With DFT-PBEsol, we obtain for SnGe5SeTe5 (Cm) (+1.5% uniaxial strain along [001]) an E_strain of 1.157 meV atom⁻¹ and a uniaxial stress σ (positive in tension) of 0.966 GPa.